BN (F-43m), Cu on B's site, charge -1, spin 1/2, about Cs symmetry, nucleus: B with 4 N at 1.49 to 1.58 Å, 2.6 Å from the atom with the most spin; r2SCAN on HSE06 geometries; boron-11 quadrupole coupling constant (QCC) -0.69 MHz; net unpaired spin inside the atomic Voronoi polyhedron -0.001 electrons
amorphous indium gallium zinc oxide with an atomic ratio of In:Ga:Zn = 3:2:1, O atom (bonded to 1 In, 1 Ga and 1 Zn; 3.21 Å from the defect) at an O vacancy holding two H (charge +2; as one H on metal and a hydroxyl; the missing O was bonded to 2 In and 2 Ga; nearest metals Ga at 1.7 Å, In at 2.3 Å, In at 2.4 Å, Ga at 2.6 Å and In at 3.5 Å); r2SCAN meta-GGA (remark: such values missed their lab check; a learned potential made the glass); NQCC C_Q for ¹⁷O 4.35 MHz; quadrupole asymmetry parameter η 0.87
(101) surface of α-cristobalite SiO₂ with 4.9 Q³ silanols/nm², band of the C-C stretch of CH3 bonded to C (the lower in wavenumber of 2 such; 2 modes per cell) at the reacting site after the step O-SiMe3* + [AlMe2(OiPr)]2 → O-Al2Me3(OiPr)2* + SiMe4 (earlier: SiMe3(NMe2) binds at O-H and loses NMe2 as HNMe2), 1.6 nm² cell; DFT (PBEsol) (remark: not checked against measurements; the product may have lower forms); integrated IR absorption intensity per cell, polarised along the surface normal 2.4 km/mol
Hf on Ga's site near the interface of amorphous HfO2 on amorphous InGa3Zn2O8, 6.2 Å into the amorphous InGa3Zn2O8 from interface 1, at a site bonded to 5 O, Fermi level at the VBM of amorphous InGa3Zn2O8, against hcp Hf and α-Ga; HISS (remark: one site in one model; a hybrid's energy for a metal is a doubtful reference; not checked against measurements); defect formation energy in charge state +1 -7.99 eV
the gas-phase protolysis Al(CH3)(OH)Cl + H2O → Al(OH)2Cl + CH4; r2SCAN-D4//ωB97X-D3(BJ) (remark: the same calculation in ωB97M-V missed its lab check on activation energies); singlet TS enthalpy relative to isolated reactants (T = 298 K) -25.6 kJ mol⁻¹
O interstitial near the amorphous ZrO₂/amorphous Al₂O₃ interface, 4.3 Å into the amorphous ZrO2 from interface 1, bonded to 1 O + 2 Zr at charge +2, bonded to 3 Zr at charge -2; HSE06 hybrid DFT (remark: one site in one model); net magnetic moment (spin only) in charge state 0 0.00 μB; distance from the O atom to its nearest bonded neighbour, O, charge state 0 1.451 Å; Q(O) from IAO analysis, charge state 0 -0.48 e
single Pd adatom at a type-A step edge (square microfacet) of Zn(0001); RPBE (remark: the same calculation in r2SCAN+rVV10 missed its lab check on barriers; the adatom is metastable, as it's lower once it enters or rearranges the surface); diffusion barrier for hopping along the lower step edge 0.173 eV
C (Fd-3m), Al on C's site next to N on C's site, charge +1, spin 1/2, about Cs symmetry, nucleus: C with 3 C at 1.49 to 1.51 Å and 1 Al at 1.79 Å, with the most spin, mean of 2 alike; r2SCAN on HSE06 geometries (remark: probably depends on the cell's size; in a test radical the isotropic part was over 25% off the all-electron value); carbon-13 contact hyperfine coupling 19.7 MHz; dipolar part of the ¹³C hyperfine interaction, (A∥ − A_iso)/2 16.4 MHz
unmodified silver (111), ordered monolayer of the thiol C11H25NS (R-SH → RS* + ½ H2, R = 11-aminoundecyl), 4.63 molecules per nm², 1 per cell; r2SCAN+rVV10 on rev-vdW-DF2 geometries (remark: not checked against measurements; without the metal adatoms that real thiolates bind); per-molecule reaction energy ΔEr (from the uncoated surface and gaseous reactant, ΔEr < 0 favorable) -1.84 eV
amorphous Ga-Zn oxide (Ga:Zn = 5:1), Ga atom (bonded to 6 O at 1.89 to 2.13 Å), defect-free, quenched sample 7; HSE06 on r2SCAN geometries (remark: such values missed their lab check; a learned potential made the glass); C_Q(⁷¹Ga) -22.9 MHz
N-decorated V_O near the interface between the (001) face of monoclinic HfO₂ and amorphous SiO₂, 5.9 Å into the monoclinic HfO2 from interface 1; HSE06 hybrid DFT (remark: one site in one model; this method missed its lab check); one third of the trace of the 14N hyperfine tensor A, atom with the most spin, charge state +4 35.1 MHz
amorphous indium gallium zinc oxide with an atomic ratio of In:Ga:Zn = 2:3:1, In atom (neighbours O at 2.13, 2.13, 2.15, 2.15, 2.24 and 2.44 Å; nearest metal Zn at 3.02 Å; 4.35 Å from the defect) at an O vacancy holding one H (charge 0; as H on metal; the missing O was bonded to 1 In, 1 Ga and 1 Zn; nearest metals Ga at 1.9 Å, Zn at 2.0 Å, In at 2.1 Å, In at 3.2 Å and In at 3.2 Å); LAK on r2SCAN geometries (remark: a learned potential made the glass; it may ionize in a larger cell; this form is never the stable one in HSE06); s-orbital spin population in the atom's PAW sphere 0.005 electrons; p-orbital spin population in the atom's PAW sphere 0.000 electrons; d contribution to the atomic spin moment inside the PAW sphere 0.001 electrons
a Ga dangling bond (backed by three N) with added H near the interface of Si3N4 on GaN(1-100), 0.6 Å into the GaN from interface 1; r2SCAN meta-GGA (remark: one site in one model; shallow levels aren't counted; a lower structure may be missing; the carrier is trapped on other atoms nearby); stable charge state at the VBM of GaN 1 e; equilibrium charge state with EF at the conduction band edge of GaN 0.00 e
H-terminated Ge(100)-(2×1), one H per dimer atom, with 2.3 HCl per nm² adsorbed, 1.28 nm² cell; r2SCAN+rVV10 (remark: a rebuilt layer, which a real surface needn't reach; from a provisional projection); mean ICOHP per Cl–Ge bond, added Cl with 1 Ge neighbours -6.08 eV; average Cl–Ge ICOBI of added Cl atoms coordinated to 1 Ge 0.86
(0001) face of beta-Si₃N₄ carrying 6.0 NH₂ and 6.0 NH groups per square nanometer, etch step (*N)2(*NH)Sn(NH2) + HF(g) → (*N)2(*NH)SnF + NH3(g) (HF replacing NH2; Sn in place of the reacting Si atom), 1.50 nm² cell; HSE06-D3(BJ)//r2SCAN+rVV10 (remark: r2SCAN+rVV10 missed its lab check on barriers); barrier height ΔE‡ above the adsorbed pre-reaction complex 0.35 eV; barrier height relative to the separated reactants -0.49 eV; reverse activation energy relative to the adsorbed products 0.29 eV
a free-standing (100) film of 6 cation layers cut from rutile (P42/mnm) TiO2, 2×2 cell, with 5 HF taken up on each face per 54 Å² cell; r2SCAN+rVV10 (remark: not checked against measurements); mean bond length in cation plane 1 from each surface, averaged over both sides 1.917 Å; mean bond length in cation plane 2 from each surface, averaged over both sides 1.946 Å; mean bond length in cation plane 3 from each surface, averaged over both sides 1.951 Å
wurtzite AlN (P63mc), Ir on Al's site, net spin 3 μB at charge -1 and 2 μB at charge -2; HSE06 hybrid DFT (remark: the carrier changes its orbital on the way; such barriers missed their lab check, and real ones can be far lower); Marcus electron-capture barrier, q = -1 0.03 eV
aqueous conversion of [Zr(C6H5O)(OH)3(H2O)2] (distorted octahedral, singlet, ligand bound by 1 phenolic O) to [Zr(C6H5O)(OH)3(H2O)] (trigonal bipyramidal, singlet, ligand bound by 1 phenolic O), balanced by liquid water; ligand, in any protonation state: phenolate; r2SCAN-D4/SMD//B3LYP-D4 with no outer waters (remark: not checked against measurements); standard Gibbs energy change at 25 °C 21.5 kJ mol⁻¹
O-precovered Ir(211) (3.7 O per nm²) with adsorbed CH₂C(O)CC(CH)O, 1.09 nm² cell; optB88-vdW//rev-vdW-DF2 (remark: the same calculation in rev-vdW-DF2 missed its lab check on clean surfaces); formation energy relative to CH₄(g), H₂O(g) and H₂(g) 6.29 eV; adsorption energy relative to that on the clean surface (positive = destabilized) 1.27 eV
Si (silicon), substitutional N paired with C in an interstitial position, net spin 1 μB at charge 0 and 0 μB at charge -1; HISS (remark: such barriers missed their lab check, and real ones can be far lower); classical barrier for electron capture at charge state 0 (configuration-coordinate diagram) 0.01 eV; Marcus electron-capture barrier, q = 0 0.01 eV; Marcus-theory energy barrier to hole capture, initial charge -1 1.63 eV
reduced-density amorphous InGaZnO₄ (ρ = 5.53 g cm⁻³), O atom (bonded to 3 In and 1 Zn; 2.69 Å from the defect) at an O vacancy holding two H (charge 0; as two H on metals; the missing O was bonded to 3 In and 1 Ga; nearest metals Ga at 1.9 Å, In at 2.3 Å, In at 2.4 Å, In at 2.8 Å and Zn at 3.3 Å); LAK on r2SCAN geometries (remark: such values missed their lab check; a learned potential made the glass; includes a lasting rearrangement of the glass); NQCC C_Q for ¹⁷O 2.91 MHz
free-standing β-Ga₂O₃ (100) slab (C2/m phase) with 6 cation layers, indexed on a 12.2 × 3.0 × 5.8 Å cell, 2×1 cell, bare, doped with 2 Mg for Ga and 1 O vacancy per 35 Å² cell, dopants in the middle layers; r2SCAN+rVV10 (remark: not checked against measurements; the k-mesh can miss a band edge); ionization potential (IP) at the face with the higher vacuum level 7.31 eV; IE (lower-E_vac face) 7.16 eV; electron affinity Eea of the termination with the higher vacuum energy 4.56 eV; electron affinity χ at the face with the lower vacuum level 4.41 eV; calculated Eg (counting any surface states) 2.75 eV
δ-ZnCl₂ cut to expose its (100) plane, reaction Zn(OH)2* → Zn vacancy + Zn(OH)2(g) at a top Zn atom (originally bonded to 4 Cl), 1.82 nm² cell; ωB97M-V//r2SCAN+rVV10 (remark: not checked against measurements; a state may be metastable); desorption energy of the volatile etch product 3.62 eV
Ba-doped tetragonal (P42/nmc) HfO₂ with Ba on 6.25% of cation sites and compensating vacancies on 3.12% of O sites, clamped to the polar phase's (001) plane at -2% biaxial strain, in its own lowest orientation, one quasi-random Hf30Ba2O62 cell; r2SCAN+rVV10 (remark: this method missed its lab check; the tetragonal cell is distorted, and is tetragonal only on average); one third of the trace of the static dielectric tensor at fixed strain 25.1; out-of-plane static permittivity at constant strain, with the four-fold axis perpendicular to the film 22.1; ε_min^S (static, smallest principal value) 21.3; intermediate principal clamped static permittivity ε^S 26.7; greatest principal value of the static relative permittivity tensor at zero strain change 27.3
layered hexagonal ZnO alloyed with Li and Y (4.17% and 4.17% of the cation sublattice, respectively), flat layers imposed, stress-free, one quasi-random Zn44Li2Y2O48 cell; DFT-LDA (remark: not checked against measurements); a-axis length 3.390 Å; cell length c 4.438 Å
orthorhombic IrSi (iridium monosilicide) (Pnma), Ga diffusion by exchange with a vacancy, on Si's site, paired with a vacancy of Si, axes b < a < c; PBEsol on r2SCAN geometries (remark: not checked against measurements; activation energies built on it missed their lab check); migration energy along [010] 1.16 eV; upper bound on the barrier to 3D long-range migration, Em 1.82 eV; highest saddle-point energy for solute jumps, relative to the most stable solute–vacancy pair 0.74 eV
gaseous AuF, name: gold monofluoride; binary-encounter-Bethe (BEB) theory on G0W0 levels//ωB97X-D3(BJ) (remark: not checked against measurements); total cross section for ionization by electron impact at 12 eV 0.154 Å²; total cross section for ionization by electron impact at 15 eV 1.09 Å²; total cross section for ionization by electron impact at 20 eV 2.87 Å²; total cross section for ionization by electron impact at 30 eV 5.19 Å²; total cross section for ionization by electron impact at 50 eV 7.20 Å²; total cross section for ionization by electron impact at 70 eV 7.80 Å²
triclinic ordered GeSe₀.₇₅S₀.₂₅ (P1̄), substitutional Ga impurity at the Ge site, an ordered alloy, on the 2i site with 1 S + 2 Se neighbours at a mean 2.53 Å; HSE06 hybrid DFT (remark: a charge may not be stable; not checked against measurements); no-phonon line energy for electron trapping by the defect in charge state 0 0.96 eV
amorphous indium gallium zinc oxide with an atomic ratio of In:Ga:Zn = 1:1:4, O atom (bonded to 1 In, 1 Ga and 2 Zn; 2.93 Å from the defect) at interstitial H (charge +1; as a hydroxyl; nearest metals Zn at 2.3 Å, Ga at 2.4 Å, Zn at 2.5 Å, Ga at 2.6 Å and Zn at 3.1 Å); r2SCAN meta-GGA (remark: not checked against measurements; a learned potential made the glass; includes a lasting rearrangement of the glass; without the cell's charged background, about 0.2 eV higher per unit of positive charge; with the core hole its sign may differ); O 1s binding energy shift in the initial-state approximation, relative to the O mean in the pristine film 0.30 eV; ΔEB(O 1s, initial state) with respect to the same site in the defect-free cell 0.38 eV
an O vacancy holding one H in amorphous Ga-Sn oxide (Ga:Sn = 1:1); HSE06 (relaxed in HSE06) (remark: a learned potential made the glass; not checked against measurements; the RPA puts such levels lower in energy; some of its traps are shallow in r2SCAN, and may ionise in a larger cell; at some sites another trap is over 1 eV lower); standard deviation of the ε(+1/-1) transition level across defect sites 0.33 eV; σ[ε(+1/-1)] over sites, any downhill hops included for each charge state 0.45 eV
clean C54-TiSi₂(001), N atom (bonded to 2 C and Ta) of intact adsorbed Ta(NtBu)(NEt2)3, coverage 0.64 per nm²; PBEsol ΔSCF on r2SCAN+rVV10 geometries (remark: its lab check passed, but had no case like this; the thin slab distorts; the surface is metastable, as it has a lower form; partly dissociated, with a bond stretched by over 18%; at best metastable, as a reacted form is lower; a bond of the surface opens; a charge-transfer final state, so the main line may lie higher); binding energy of the N 1s photoemission line (zero at the Fermi level, calibrated using one measured line) 398.16 eV
aqueous conversion of [Cr(C2H7NO)(C2H8NO)(OH)(H2O)2]³⁺ (octahedral, quartet, ligand bound by 2 alcohol OH and 1 amine N, protonated at amine N and coordinated alcohol O ×2) to [Cr(C2H7NO)2(H2O)4]³⁺ (octahedral, quartet, ligand bound by 2 amine N, protonated at alcohol O ×2), balanced by liquid water; ligand, in any protonation state: ethanolamine; PBE0-D3(BJ)/SMD//B3LYP-D4 with no outer waters (remark: not checked against measurements); standard Gibbs energy change at 25 °C 23.3 kJ mol⁻¹